DFT results

At the r²SCAN level, orthorhombic B<sub>2</sub>O<sub>4</sub>Ra (space group Pbcn, #60) shows a minimum B–O interatomic distance of 1.33 angstrom and a minimum Ra–O interatomic distance of 2.77 angstrom.
According to r²SCAN, Ca4AuN2 (space group Cmcm) has a minimum Ca–N interatomic distance of 2.40 angstrom and a minimum Ca–Au interatomic distance of 2.99 angstrom.